Relaxed structures from a DFT study of gaseous TiCl3(hfac); name: trichloro(hexafluoroacetylacetonato)titanium

They can include metastable forms and fragments. An ion may have rearranged or come apart. Learned potentials proposed many of the starting structures.

The neutral form of TiCl3(hfac) (5 C, 3 Cl, 6 F, 1 H, 2 O and 1 Ti atoms, singlet), relaxed in ωB97X-D3(BJ):
18
pbc="F F F"
Ti 0.837 -2.281 -0.138
Cl -0.072 -4.069 -1.005
Cl 1.107 -2.985 1.9
Cl 2.653 -2.212 -1.332
F -2.88 1.488 -1.048
C -2.515 0.2 -1.121
F -3.415 -0.531 -0.453
F -2.531 -0.17 -2.406
C -1.113 -0.025 -0.526
O -0.718 -1.242 -0.619
C -0.409 1.014 0.039
C 0.87 0.731 0.577
C 1.706 1.861 1.224
F 2.857 2.008 0.559
F 1.052 3.031 1.203
F 1.978 1.552 2.495
O 1.414 -0.388 0.58
H -0.822 2.019 0.073

The cation of TiCl3(hfac) (5 C, 3 Cl, 6 F, 1 H, 2 O and 1 Ti atoms, charge +1, doublet), relaxed in ωB97X-D3(BJ):
18
pbc="F F F"
Ti -2.268 0.044 -0.181
Cl -2.987 -0.544 -2.073
Cl -3.577 1.722 0.688
Cl -3.64 -0.694 1.507
F 0.608 -3.459 -0.057
C 1.012 -2.5 0.774
F 0.623 -2.79 2.015
F 2.339 -2.404 0.734
C 0.356 -1.163 0.351
O -0.924 -1.202 0.315
C 1.114 -0.035 0.042
C 0.456 1.122 -0.363
C 1.22 2.406 -0.762
F 2.532 2.23 -0.634
F 0.93 2.7 -2.028
F 0.825 3.404 0.029
O -0.821 1.23 -0.451
H 2.201 -0.065 0.093

The anion of TiCl3(hfac) (5 C, 3 Cl, 6 F, 1 H, 2 O and 1 Ti atoms, charge -1, doublet), relaxed in ωB97X-D3(BJ):
18
pbc="F F F"
Ti 0.37 1.877 1.663
Cl -0.281 4.092 1.821
Cl -0.827 1.075 3.447
Cl 2.611 2.236 1.342
F -2.822 1.126 -1.742
C -1.573 0.776 -2.091
F -1.67 -0.304 -2.896
F -1.052 1.774 -2.823
C -0.712 0.511 -0.837
O -0.597 1.529 -0.096
C -0.177 -0.754 -0.651
C 0.627 -1.025 0.489
C 1.239 -2.447 0.581
F 1.591 -2.763 1.827
F 0.377 -3.392 0.143
F 2.34 -2.524 -0.198
O 0.928 -0.248 1.397
H -0.37 -1.54 -1.375

The neutral form of TiCl2(hfac) (5 C, 2 Cl, 6 F, 1 H, 2 O and 1 Ti atoms, doublet), relaxed in ωB97X-D3(BJ):
17
pbc="F F F"
Ti -2.477 0.263 0.048
Cl -3.817 -1.008 1.283
Cl -3.585 1.785 -1.132
F 2.05 -1.856 -1.773
C 0.72 -1.79 -1.919
F 0.214 -3.017 -1.755
F 0.451 -1.38 -3.165
C 0.084 -0.821 -0.903
O -1.184 -0.76 -0.973
C 0.881 -0.098 -0.013
C 0.288 0.78 0.898
C 1.152 1.594 1.88
F 0.94 2.902 1.693
F 2.458 1.349 1.711
F 0.823 1.284 3.14
O -0.96 0.991 1.011
H 1.962 -0.216 -0.031

The cation of TiCl2(hfac) (5 C, 2 Cl, 6 F, 1 H, 2 O and 1 Ti atoms, charge +1, singlet), relaxed in ωB97X-D3(BJ):
17
pbc="F F F"
Ti 0.118 -1.872 -1.56
Cl 1.706 -2.022 -2.951
Cl -1.326 -3.418 -1.613
F -0.823 2.514 -2.234
C -1.409 2.048 -1.134
F -1.376 2.974 -0.181
F -2.672 1.723 -1.401
C -0.655 0.774 -0.679
O -0.653 -0.169 -1.556
C -0.042 0.684 0.568
C 0.627 -0.485 0.928
C 1.318 -0.646 2.304
F 1.214 0.474 3.014
F 0.731 -1.647 2.956
F 2.602 -0.931 2.103
O 0.728 -1.522 0.173
H -0.086 1.523 1.261

The anion of TiCl2(hfac) (5 C, 2 Cl, 6 F, 1 H, 2 O and 1 Ti atoms, charge -1, singlet), relaxed in ωB97X-D3(BJ):
17
pbc="F F F"
Ti -2.418 0.261 0.044
Cl -3.87 -0.998 1.301
Cl -3.621 1.801 -1.162
F 2.063 -1.834 -1.801
C 0.713 -1.782 -1.902
F 0.262 -3.052 -1.745
F 0.433 -1.451 -3.188
C 0.1 -0.829 -0.916
O -1.225 -0.763 -0.984
C 0.87 -0.091 -0.018
C 0.308 0.79 0.904
C 1.145 1.581 1.869
F 0.968 2.92 1.733
F 2.47 1.348 1.716
F 0.849 1.302 3.164
O -0.997 1.006 1.021
H 1.952 -0.208 -0.037
